Simulation summary

RuRhGa<sub>2</sub>(110) surface (Fm-3m) (4.2 Å thick layer) was studied in MACE-MPA-0 (machine-learned potential), where its surface energy σ equals 1.60 J/m^2.
Within DFT-PBE, TiTaSi<sub>2</sub>(100) surface (Immm) (3.6 Å thick layer) is found to have a surface energy σ of 2.03 J/m^2.
Within r2SCAN+D3(BJ), the (001) surface of W2MoSi6 (C222) (13.2 Å film) is found to have a surface energy σ of 2.58 J/m^2.
Within DFT-PBEsol, the (001) surface of ZnWO4 (P2/c) (7.4 Å film) is found to have a surface energy σ of 1.17 J/m^2.
ordered Cd<sub>0.25</sub>Hg<sub>0.25</sub>Zn<sub>0.5</sub>S(010) surface (Cm) (5.9 Å thick layer) was studied in PET-MAD-S 1.6 (machine-learned potential), where its surface energy σ equals 0.37 J/m^2.
PtPdSi<sub>2</sub>(010) surface (Pmc2<sub>1</sub>) (6.0 Å thick layer) was studied in DFT-PBEsol, where its surface energy σ equals 2.19 J/m^2.
ordered Ga<sub>0.75</sub>Al<sub>0.25</sub>As<sub>0.5</sub>P<sub>0.5</sub>(010) surface (Cm) (3.9 Å thick layer) was studied in DFT-r2SCAN, where its surface energy σ equals 0.66 J/m^2.
Within DFT (LDA), half-Heusler MgCuSn(110) surface (10.9 Å thick layer) (remark: doubtful: it includes the strain energy of another functional's geometry) is found to have a surface energy σ of 1.04 J/m^2.
CuZnO<sub>2</sub>(110) surface (Pmma) (7.9 Å thick layer) was studied in r2SCAN+D3(BJ)-ATM (remark: doubtful: it includes the strain energy of another functional's geometry), where its surface energy σ equals 1.02 J/m^2.
ordered Zr<sub>0.5</sub>Ti<sub>0.5</sub>Si(100) surface (Pmn2<sub>1</sub>) (7.5 Å thick layer) was studied in DFT-PBE, where its surface energy σ equals 1.83 J/m^2.
The (10-10) surface of MoNbAs2 (P-3m1) (8.6 Å film) was studied in DFT-PBE, where its surface energy σ equals 1.36 J/m^2.
Within DFT-PBE, the (001) surface of LaNbO4 (I41/a) (8.8 Å film) is found to have a surface energy σ of 0.62 J/m^2.
The (110) surface of InN (F-43m) (8.9 Å film) was studied in DFT-r2SCAN, where its surface energy σ equals 1.53 J/m^2.
BaHfN<sub>2</sub>(11-20) surface (R3m) (3.6 Å thick layer) was studied in optB88-vdW, where its surface energy σ equals 0.77 J/m^2.
SnSi<sub>2</sub>CGe<sub>2</sub>(100) surface (Imm2) (5.8 Å thick layer) was studied in DFT-PBEsol (remark: doubtful: it includes the strain energy of another functional's geometry), where its surface energy σ equals 1.15 J/m^2.
Within WC, CoCu<sub>4</sub>(100) surface (C2/m) (3.7 Å thick layer) (remark: doubtful: it includes the strain energy of another functional's geometry) is found to have a surface energy σ of 2.38 J/m^2.
Within EAM (force field), Ru(311) surface (Fm-3m) (4.6 Å thick layer) is found to have a surface energy σ of 2.95 J/m^2.
ordered Hg<sub>0.4</sub>Zn<sub>0.6</sub>S(11-20) surface (R3m) (5.9 Å thick layer) was studied in DFT-PBEsol, where its surface energy σ equals 0.36 J/m^2.
Within DFT-PBE, the (010) surface of SnPbSi4Ge6 (Cm) (6.1 Å film) (remark: doubtful: it includes the strain energy of another functional's geometry) is found to have a surface energy σ of 0.92 J/m^2.
Within revPBE, V<sub>2</sub>Al<sub>5</sub>(100) surface (P4/mbm) (13.4 Å thick layer) (remark: doubtful: it includes the strain energy of another functional's geometry) is found to have a surface energy σ of 1.95 J/m^2.
chalcopyrite CuInSe<sub>2</sub>(110) surface (I-42d) (8.2 Å thick layer) was studied in WC (remark: doubtful: it includes the strain energy of another functional's geometry), where its surface energy σ equals 0.48 J/m^2.
Within PBEsol+U, rutile TiO<sub>2</sub>(100) surface (P4<sub>2</sub>/mnm) (11.5 Å thick layer) (remark: doubtful: it includes the strain energy of another functional's geometry) is found to have a surface energy σ of 0.96 J/m^2. Experimentally, TiO2 (rutile, P42/mnm) has a mean surface energy of 2.2 J/m² (anhydrous surface).
ordered Hf<sub>0.25</sub>Zr<sub>0.75</sub>N(100) surface (Imm2) (6.3 Å thick layer) was studied in PET-OMat-S (machine-learned potential), where its surface energy σ equals 1.90 J/m^2.
ZnSe(110) surface (9.8 Å thick layer) was studied in Stillinger-Weber (force field), where its surface energy σ equals 0.95 J/m^2. In experiments on it, the surface energy is 0.6 J/m² ((110) face, fracture energy, fracture experiments).